Al3 Y1 [Pm-3m], using the Mg₃Y cell parameters; WC (remark: doubtful); average electron speed at the Fermi level: 5.442 10⁵ m/s
CsLi2Cl2I [P21/m]; GGA-PBEsol; atomic volume: 30.6 Å³ per atom
Cu1 Ir2 Zn1 [P4mm], -0.75% uniaxial strain parallel to [100]; LDA; density of states N(E) averaged over approximately E_F ± 0.2 eV: 0.723 states/eV per atom; average electron speed at the Fermi level: 3.720 10⁵ m/s; E_strained − E_unstrained: 0.562 meV per atom; uniaxial normal stress (compression negative): -2.061 GPa
WAl [P4/nmm]; r2SCAN-L; density of states N(E) averaged over approximately E_F ± 0.2 eV: 0.452 states/eV per atom; average electron speed at the Fermi level: 4.433 10⁵ m/s
arsenic (As) [C2/m]; r2SCAN+D3(BJ); density of states N(E) averaged over approximately E_F ± 0.4 eV: 0.102 states/eV per atom; highest phonon frequency at q = 0 for the cell used in the calculation: 262.6 cm⁻¹
Rh1 Ru2 Ta1 [I-4m2]; LDA (remark: doubtful: it includes the strain energy of another functional's geometry); formation energy: -0.26 eV atom⁻¹
Fr2NaGaCl5F [I4mm], +5.4% shear strain between [110] and [001]; DD-r2SCANH; calculated E_gap: 6.35 eV
BeCd3Se4 [I-42m]; r²SCAN; formation energy: -0.78 eV atom⁻¹